Calculated properties

formula; case; method; remark; piezoelectric constant e33 [C/m²]; piezoelectric constant e31 [C/m²]; piezoelectric constant e15 [C/m²]; piezoelectric constant e31,f of a clamped film [C/m²]
Al0.83Sc0.17N (wurtzite), Lu content 12.5% of cation sites; zero stress, one Al34Sc8Lu6N48 special quasirandom structure (SQS), single-domain; r2SCAN+rVV10; not checked against measurements; 2.30; -0.74; -0.26; -2.05